Calculated properties

[r2SCAN+rVV10] vacancy-compensated Mg-doped HfO2 in the antipolar Pbca structure, 3.12% Mg on cation sites, 1.56% V_O on O sites, epitaxially strained to the (001) plane of the polar phase at -2% biaxial strain, in its own lowest-energy orientation, single Hf31MgO63 SQS (remark: not checked against measurements): min(apc, bpc, cpc) = 4.915 angstrom, intermediate pseudocubic lattice constant = 5.118 angstrom, pseudocubic long-axis length = 5.224 angstrom
[r2SCAN+rVV10] Hf0.5Zr0.5O2, tetragonal, S.G. P42/nmc, 6.25% of cation sites occupied by Ce, epitaxially strained to the (001) plane of the polar phase at -3% biaxial strain, in its own lowest-energy orientation, single Hf15Zr15Ce2O64 SQS (remark: not checked against measurements): min(apc, bpc, cpc) = 4.915 angstrom, intermediate pseudocubic lattice constant = 5.112 angstrom, pseudocubic long-axis length = 5.255 angstrom
[LDA] Ce-doped antipolar orthorhombic Pbca ZrO2 with 6.25% of the cation sites occupied by Ce, epitaxially strained to the (111) plane of the polar phase at 0% biaxial strain, in its own lowest-energy orientation, single Zr30Ce2O64 SQS (remark: not checked against measurements): min(apc, bpc, cpc) = 5.029 angstrom, intermediate pseudocubic lattice constant = 5.055 angstrom, pseudocubic long-axis length = 5.224 angstrom
[r²SCAN] P21/c Hf0.5Zr0.5O2 with 3.12% of the cations replaced by Ca, charge-balanced by O vacancies at 1.56% site concentration, epitaxially strained to the (111) plane of the polar phase at +1% biaxial strain, in its own lowest-energy orientation, single Zr16Hf15CaO63 SQS (remark: not checked against measurements): min(apc, bpc, cpc) = 4.955 angstrom, intermediate pseudocubic lattice constant = 5.117 angstrom, pseudocubic long-axis length = 5.315 angstrom
[PBEsol] antipolar orthorhombic (Pbca) HfO2 with Se on 6.25% of the anion sites, no external stress, supercell composition Hf32O60Se4 (remark: not checked against measurements): min(apc, bpc, cpc) = 5.067 angstrom, intermediate pseudocubic lattice constant = 5.117 angstrom, pseudocubic long-axis length = 5.313 angstrom
[HSE06] P21/c ZrO2 with 12.5% of the cations replaced by Gd, charge-balanced by O vacancies at 3.12% site concentration, fully relaxed, single Zr28Gd4O62 SQS (remark: not checked against measurements): min(apc, bpc, cpc) = 5.199 angstrom, intermediate pseudocubic lattice constant = 5.232 angstrom, pseudocubic long-axis length = 5.353 angstrom
[r2SCAN+rVV10] P21/c-phase Hf0.25Zr0.75O2 with an uncompensated oxygen-vacancy concentration of 4.69% of oxygen sites, fully relaxed, single Zr24Hf8O61 SQS (remark: not checked against measurements): min(apc, bpc, cpc) = 5.110 angstrom, intermediate pseudocubic lattice constant = 5.223 angstrom, pseudocubic long-axis length = 5.253 angstrom
[LDA] Hf0.5Zr0.5O2:Y,Sc (antipolar Pbca, Y = 6.25% of cations, Sc = 6.25% of cations, compensating V_O = 3.12% of O sites), fully relaxed, single Hf14Zr14Y2Sc2O62 SQS (remark: not checked against measurements): min(apc, bpc, cpc) = 5.008 angstrom, intermediate pseudocubic lattice constant = 5.045 angstrom, pseudocubic long-axis length = 5.174 angstrom
[PBEsol] tetragonal (P42/nmc) HfO2 with Ba on 6.25% of the cation sites and compensating vacancies on 3.12% of the O sites, clamped to the polar phase's (001) plane at +2% biaxial strain, in its own lowest orientation, one quasi-random Hf30Ba2O62 cell (remark: not checked against measurements; the tetragonal cell is distorted, and is tetragonal only on average): min(apc, bpc, cpc) = 5.046 angstrom, intermediate pseudocubic lattice constant = 5.117 angstrom, pseudocubic long-axis length = 5.379 angstrom
[PBEsol] monoclinic (P21/c) ZrO2 with Si on 3.12% of the cation sites and uncompensated vacancies on 3.12% of the O sites, stress-free, one quasi-random Zr31SiO62 cell (remark: not checked against measurements): min(apc, bpc, cpc) = 5.127 angstrom, intermediate pseudocubic lattice constant = 5.192 angstrom, pseudocubic long-axis length = 5.294 angstrom
[r2SCAN+rVV10] HfO2:Al,Sc (Pbcn, cation fractions 3.12% Al and 3.12% Sc, compensating V_O on 1.56% of O sites), fully relaxed, single Hf30AlScO63 SQS (remark: not checked against measurements): min(apc, bpc, cpc) = 4.900 angstrom, intermediate pseudocubic lattice constant = 5.191 angstrom, pseudocubic long-axis length = 5.685 angstrom
[PBEsol] 6.25 cat.% Sc-doped tetragonal HfO2 (P42/nmc) with 1.56% compensating plus 3.12% uncompensated vacancies on the O sites, fully relaxed, single Hf30Sc2O61 SQS (remark: not checked against measurements; the tetragonal cell is distorted, and is tetragonal only on average): min(apc, bpc, cpc) = 5.040 angstrom, intermediate pseudocubic lattice constant = 5.081 angstrom, pseudocubic long-axis length = 5.129 angstrom
[r2SCAN+rVV10] Hf0.5Zr0.5O2, antipolar o-phase (Pbca), Ge on 3.12% of cation sites, 3.12% of O sites vacant and uncompensated, fully relaxed, single Zr16Hf15GeO62 SQS (remark: not checked against measurements): min(apc, bpc, cpc) = 5.001 angstrom, intermediate pseudocubic lattice constant = 5.076 angstrom, pseudocubic long-axis length = 5.244 angstrom
[r²SCAN] vacancy-compensated Mg-doped ZrO2 in the antipolar Pbca structure, 3.12% Mg on cation sites, 1.56% V_O on O sites, epitaxially strained to the (001) plane of the polar phase at 0% biaxial strain, in its own lowest-energy orientation, single Zr31MgO63 SQS (remark: not checked against measurements): min(apc, bpc, cpc) = 5.050 angstrom, intermediate pseudocubic lattice constant = 5.070 angstrom, pseudocubic long-axis length = 5.277 angstrom
[r2SCAN+rVV10] tetragonal (P42/nmc) ZrO2 co-doped with Al on 6.25% and Ga on 6.25% of the cation sites, with compensating vacancies on 3.12% of the O sites, fully relaxed, single Zr28Al2Ga2O62 SQS (remark: not checked against measurements; the tetragonal cell is distorted, and is tetragonal only on average): min(apc, bpc, cpc) = 5.051 angstrom, intermediate pseudocubic lattice constant = 5.075 angstrom, pseudocubic long-axis length = 5.175 angstrom
[r2SCAN+rVV10] P42/nmc-phase Hf0.5Zr0.5O2 whose cation sites are 3.12% Ca and whose O sites are 1.56% vacant, the vacancies compensating the dopant, fully relaxed, single Zr16Hf15CaO63 SQS (remark: not checked against measurements): min(apc, bpc, cpc) = 5.075 angstrom, intermediate pseudocubic lattice constant = 5.076 angstrom, pseudocubic long-axis length = 5.177 angstrom
[HSE06] m-phase Hf0.5Zr0.5O2 (P21/c) with a tin content of 18.8% of all cations, fully relaxed, single Hf13Zr13Sn6O64 SQS (remark: not checked against measurements): min(apc, bpc, cpc) = 5.125 angstrom, intermediate pseudocubic lattice constant = 5.140 angstrom, pseudocubic long-axis length = 5.372 angstrom
[PBEsol] tetragonal (P42/nmc) Hf0.5Zr0.5O2 with La on 6.25% of the cation sites, Sc on 6.25% of the cation sites and compensating vacancies on 3.12% of the O sites, stress-free, one quasi-random Hf14Zr14La2Sc2O62 cell (remark: not checked against measurements): min(apc, bpc, cpc) = 5.107 angstrom, intermediate pseudocubic lattice constant = 5.111 angstrom, pseudocubic long-axis length = 5.145 angstrom
[LDA] P42/nmc-phase Hf0.5Zr0.5O2 whose cation sites are 6.25% Sr and whose O sites are 3.12% vacant, the vacancies compensating the dopant, fully relaxed, single Hf15Zr15Sr2O62 SQS (remark: not checked against measurements; the tetragonal cell is distorted, and is tetragonal only on average): min(apc, bpc, cpc) = 5.060 angstrom, intermediate pseudocubic lattice constant = 5.072 angstrom, pseudocubic long-axis length = 5.110 angstrom
[PBEsol] monoclinic (P21/c) ZrO2, clamped to the polar phase's (011) plane at -1% biaxial strain, in its own lowest orientation (remark: not checked against measurements): min(apc, bpc, cpc) = 5.126 angstrom, intermediate pseudocubic lattice constant = 5.204 angstrom, pseudocubic long-axis length = 5.397 angstrom
[LDA] tetragonal (P42/nmc) Hf0.5Zr0.5O2 with Ge on 3.12% of the cation sites, stress-free, one quasi-random Zr16Hf15GeO64 cell (remark: not checked against measurements): min(apc, bpc, cpc) = 5.015 angstrom, intermediate pseudocubic lattice constant = 5.019 angstrom, pseudocubic long-axis length = 5.092 angstrom
[HSE06] P21/c HfO2 with 12.5% of the cations replaced by Gd, charge-balanced by O vacancies at 3.12% site concentration, fully relaxed, single Hf28Gd4O62 SQS (remark: not checked against measurements): min(apc, bpc, cpc) = 5.180 angstrom, intermediate pseudocubic lattice constant = 5.210 angstrom, pseudocubic long-axis length = 5.336 angstrom
[r²SCAN] tetragonal (P42/nmc) ZrO2 with N on 3.12% of the anion sites and compensating vacancies on 1.56% of the O sites, clamped to the polar phase's (111) plane at -2% biaxial strain, in its own lowest orientation, Zr32O61N2 cell (remark: not checked against measurements; the tetragonal cell is distorted, and is tetragonal only on average): min(apc, bpc, cpc) = 5.093 angstrom, intermediate pseudocubic lattice constant = 5.093 angstrom, pseudocubic long-axis length = 5.202 angstrom
[r2SCAN+rVV10] polar orthorhombic (Pca21) Hf0.5Zr0.5O2 with Ga on 6.25% of the cation sites and compensating vacancies on 1.56% of the O sites, clamped to the polar phase's (001) plane at -1% biaxial strain, in its own lowest orientation, one quasi-random Hf15Zr15Ga2O63 cell (remark: not checked against measurements): min(apc, bpc, cpc) = 4.977 angstrom, intermediate pseudocubic lattice constant = 5.091 angstrom, pseudocubic long-axis length = 5.191 angstrom